Calculated properties

Crystal  Symmetry  Method  Coefficient of linear thermal expansion parallel to c at room temperature (machine learning force field) [ppm/K]
CaAl4As4  P-3m1  a learned potential, quasi-harmonic to first order, on a structure that the potential relaxed and DFT didn't  7.1
CoPdAl2  Fm-3m  a learned potential, quasi-harmonic to first order, on a structure that the potential relaxed and DFT didn't  11.6
CuZn10Mn13Te24  C222  a learned potential, quasi-harmonic to first order, on a structure that the potential relaxed and DFT didn't  6.4
Ti2Ta7Al6  Cmmm  a learned potential, quasi-harmonic to first order, on a structure that the potential relaxed and DFT didn't  10.8